* Al5N6Sc (P-4m2): HSE06 calculated bandgap 3.86 eV
* AuBrI3Tl (Cc): r²SCAN+rVV10 cell volume per atom 37.7 A^3/atom
* LaPtRh (Imma): HSE12s calculated bandgap 0.00 eV
* AlGaTa2 (C2): HSE06 cell volume per atom 16.4 A^3/atom